With r²SCAN, we obtain for K4IrH6 (Im-3m) a states at Fermi level with spin-orbit coupling of 0.21 per eV per atom and a cohesive energy with spin-orbit coupling of 2.52 eV/atom.
With r2SCAN+rVV10, we obtain for MnTe2 (R-3m) a states at Fermi level with spin-orbit coupling of 0.33 per eV per atom.
With r²SCAN, we obtain for Zr6VSb2 (P-62m) a states at Fermi level with spin-orbit coupling of 0.76 per eV per atom.
Calculations on Hf3Te4 (C2/m) with r2SCAN+rVV10 yield a states at Fermi level with spin-orbit coupling of 0.42 per eV per atom.
With r²SCAN, we obtain for La3Pt8Ge3 (C2/m) a states at Fermi level with spin-orbit coupling of 0.40 per eV per atom.
Calculations on Ca4PdPt (C2/c) with r²SCAN yield a states at Fermi level with spin-orbit coupling of 0.41 per eV per atom.
Calculations on LaPt2GaSi (P4/nmm) with r²SCAN yield a states at Fermi level with spin-orbit coupling of 0.49 per eV per atom.
Calculations on YSb2 (Pnma) with r2SCAN+rVV10 yield a states at Fermi level with spin-orbit coupling of 0.53 per eV per atom.